(010)-oriented monoclinic Rb$_2$ZrCl$_4$Br$_2$ surface (space group C2/m), t$_{film}$ = 10.9 Å | DFT (LDA) | valence band maximum below the vacuum level 7.1 eV
(100)-oriented orthorhombic CdHg$_2$SeTe$_2$ surface (space group Imm2), t$_{film}$ = 6.8 Å | HISS+SOC | valence band maximum below the vacuum level 5.6 eV
(101)-oriented tetragonal Hg$_2$SiS$_4$ surface (space group I$\bar{4}$2m), t$_{film}$ = 5.0 Å | DFT (LDA) | valence band maximum below the vacuum level 6.3 eV
(001)-oriented orthorhombic KTlCdSnTe$_4$ surface (space group I222), t$_{film}$ = 12.7 Å | optB88-vdW | valence band maximum below the vacuum level 5.5 eV